Calculated properties

* Hf9Ru4Ni (P63/mmc): GGA-PBE max. atomic spin moment ms 0.000 μB